Calculations on the etch step (*O)2SiF(OH) + HF(g) + H2O(g) → (*O)SiF2(OH) + *OH + H2O(g) (HF breaking the Si-O back bond, with H2O as the proton's relay) on a-SiO2 with 4.1 OH/nm² (Si site with initial d(Si–F) = 1.59 Å and d(Si–O) = 1.59, 1.61, 1.63 Å, 1.45 nm² supercell) with r2SCAN+rVV10 (remark: this method missed its lab check on barriers; one patch of a glass that a learned potential made; one site of one small amorphous model; the reference surface relaxed to a lower form; the surface is metastable, as it has a lower form) yield an activation barrier from an intermediate of 0.45 eV, an ETS relative to the separated reactants of -0.96 eV and a reverse barrier from an intermediate of 0.35 eV.
With HSE06-D3(BJ)//r2SCAN+rVV10, we obtain for aniline adsorbed on aminated monoclinic HfO2(001), with 3.8 bridging NH2 and 3.8 bridging OH per nm² (1.06 nm² cell) (remark: not checked against measurements; the slab has a lower form) an adsorption energy for molecular (undissociated) adsorption, negative if favourable of -1.09 eV.
Calculations on a germanium vacancy in zinc-blende SiGe (an ordered alloy, charge -1, spin 1/2, about Cs symmetry, nucleus: Ge with 4 Si at 2.40 to 2.47 Å, 5.62 Å from the atom with the most spin) with PBEsol on HSE06 geometries (remark: a lower, rearranged state exists; the state is in doubt; the ground state is unsure) yield a local spin population from Voronoi analysis of 0.050 electrons.
Calculations on an O atom (bonded to 1 In, 1 Ga and 1 Zn; 3.23 Å from the defect) at an O vacancy holding one H (charge -1; as H on metal; the missing O was bonded to 2 In and 2 Zn; nearest metals In at 2.0 Å, Zn at 2.0 Å, In at 2.5 Å, Zn at 2.8 Å and Ga at 3.6 Å) in amorphous InGaZnO4 with HSE06 on r2SCAN geometries (remark: such values missed their lab check; a learned potential made the glass; it may ionize in a larger cell; metals trap two of the electrons, and in HSE06 such forms are almost never as stable as charge +1) yield a ¹⁷O quadrupole coupling constant (C_Q) of 5.35 MHz.
With r2SCAN ΔSCF on r2SCAN+rVV10 geometries, we obtain for an S atom (bonded to C, and to Si of the surface) of intact adsorbed COS on (111)-oriented CoSi2 with a bare surface ending in the atomic planes Si, Co, Si (areal coverage of 0.91 per square nanometer) (remark: its lab check passed, but had no case like this; at best metastable, as a reacted form is lower) a S 2p3/2 BE (vs. EF, one-point calibration to experiment) of 161.86 eV.
Calculations on Sc on Ti's site in anatase TiO2 (I41/amd) with DFT-HSE06 (remark: less sure for a partly filled d or f shell; the host's gap is unsure; not checked against measurements) yield a triple donor level (+3/+2) above Ev of 0.89 eV, a triple donor level (+3/+2) below Ec of 2.80 eV, a transition level (+2/-1) above Ev of 0.93 eV and a transition level (+2/-1) below Ec of 2.75 eV.
With r2SCAN on r2SCAN+rVV10 geometries, we obtain for one He atom in amorphous Ta2O5 (at one cell's lowest site, centred 3.16 Å from the nearest atom of the undisturbed glass, closest contact He to O 3.16 Å) (remark: not checked against measurements; a learned potential made the glass) a solution energy E_sol (gas-phase reference, negative = bound) of -0.01 eV.
With ωB97M-V//ωB97X-D3(BJ), we obtain for the gas-phase dissociative ionization e⁻ + Htriaz → (CH3)2CHNNNH⁺ + iPr + 2 e⁻ (parent molecule: 1,3-diisopropyltriazene) a 0 K thermochemical limit for the reaction of 10.44 eV.